{"formula": "Mg5Zr", "sg": "C2/m, #12", "xc": "r2SCAN meta-GGA", "mean Bader basin volume (Mg) [Å³]": 14.9, "mean Bader basin volume (Zr) [Å³]": 60.1}